First-principles data

At the PET-OMat-S (machine-learned potential) level, orthorhombic Co$_4$NiPt$_3$B$_4$ (space group Amm2) (remark: doubtful: the cell and its end members may not have kept one structure) shows a mixing energy relative to CoNiB and CoPtB in the Fmmm structure of -19.82 meV per atom.